[r2SCAN] orthorhombic NaNb₃O₆ in Immm, (101)-oriented surface: surface energy per unit area = 0.65 J m⁻²
[PBEsol] tetragonal Sc₄CSb₂ in I4/mmm: ΔHf = -0.92 eV atom⁻¹